Simulation summary

tetragonal Ba-Sr-Zn compound BaSr2Zn (space group P4mm) | HSE06 hybrid DFT (remark: doubtful: it includes the strain energy of another functional's geometry) | formation energy -0.06 eV per atom
trigonal Co-Ir-Ni compound Co5IrNi3 (space group P31m) | r2SCAN meta-GGA | formation energy 0.01 eV per atom
orthorhombic tantalum tungsten silicide TaW3Si8 (space group Pmmm) | SCAN | volume 13.5 Å³ per atom
cubic BaMgMoO6Sr (space group F-43m) | r2SCANh | calculated band gap 3.27 eV
Mg2Ni3As (space group R-3m) | DFT-LDA | formation energy -0.35 eV per atom
zinc-blende AlP (space group F-43m), +4.5% shear strain between [110] and [001] | DFT (PBEsol) | energy relative to the unstrained cell 7.721 meV/atom | shear stress 2.687 GPa
rhombohedral CSSc2 (space group R3m) | SevenNet-0 (machine-learned potential) | elastic constant C44 55.63 GPa | Poisson's ratio (Hill average) 0.242 | longitudinal speed of sound in a polycrystal 7.488 km/s | transverse speed of sound in a polycrystal 4.367 km/s | elastic Debye temperature 582.0 K
orthorhombic Co-Al compound Co5Al (space group Amm2) | GAM | volume 11.5 Å³ per atom